- yttrium and tungsten co-doped tetragonal-phase Hf0.5Zr0.5O2 (P42/nmc), at 12.5% and 6.25% of cation sites, respectively, cell and ions relaxed to zero stress, single Hf13Zr13Y4W2O64 SQS cell: r2SCAN meta-GGA (remark: the same calculation in r2SCAN+rVV10 missed its lab check; the tetragonal cell is distorted, and is tetragonal only on average) energy relative to the polar Pca21 phase -13.3 meV per formula unit
- strontium and tungsten co-doped tetragonal-phase ZrO2 (P42/nmc), at 6.25% and 6.25% of cation sites, respectively, cell and ions relaxed to zero stress, single Zr28Sr2W2O64 SQS cell: r2SCAN meta-GGA (remark: the same calculation in r2SCAN+rVV10 missed its lab check) energy relative to the polar Pca21 phase -21.1 meV per formula unit
- m-phase Hf0.5Zr0.5O2 (P21/c) containing aluminum at 3.12% and phosphorus at 3.12% of all cations, cell and ions relaxed to zero stress, single Hf15Zr15AlPO64 SQS cell: DFT-LDA (remark: not checked against measurements) energy relative to the polar Pca21 phase -51.4 meV per formula unit
- tetragonal (P42/nmc) HfO2 with Sr on 3.12% of the cation sites and Ta on 6.25% of the cation sites, stress-free, one quasi-random Hf29Ta2SrO64 cell: HSE06 on r2SCAN+rVV10 geometries (remark: the same calculation in r2SCAN+rVV10 missed its lab check; the tetragonal cell is distorted, and is tetragonal only on average) energy relative to the polar Pca21 phase 44.0 meV per formula unit
- monoclinic (P21/c) HfO2 with La on 6.25% of the cation sites and compensating vacancies on 1.56% of the O sites, with the dopants filling adjacent cation planes in turn, normal to the polar phase's b axis, stress-free, Hf30La2O63 cell: HSE06 on r2SCAN+rVV10 geometries (remark: not checked against measurements) energy relative to the polar Pca21 phase -43.9 meV per formula unit
- m-HfO2 (space group P21/c) with Y substituting 12.5% of the cations, 3.12% of the O sites vacant for charge compensation and the dopants clustered on adjacent sites, Hf28Y4O62 supercell, cell shape and volume relaxed to zero stress: r2SCAN meta-GGA (remark: not checked against measurements) energy relative to the polar Pca21 phase -42.4 meV per formula unit
- tetragonal (P42/nmc) ZrO2 with Ga on 3.12% of the cation sites and V on 3.12% of the cation sites, stress-free, one quasi-random Zr30GaVO64 cell: r2SCAN meta-GGA (remark: the same calculation in r2SCAN+rVV10 missed its lab check) energy relative to the polar Pca21 phase -4.6 meV per formula unit
- tetragonal P42/nmc phase of ZrO2 with 12.5% of its cations replaced by Al, one adjacent cation plane after another along the c axis of the polar phase, and 3.12% of its O atoms removed for charge neutrality, Zr28Al4O62 supercell, cell shape and volume relaxed to zero stress: HSE06 on r2SCAN+rVV10 geometries (remark: the same calculation in r2SCAN+rVV10 missed its lab check; the polar phase is strongly distorted) energy relative to the polar Pca21 phase -12.8 meV per formula unit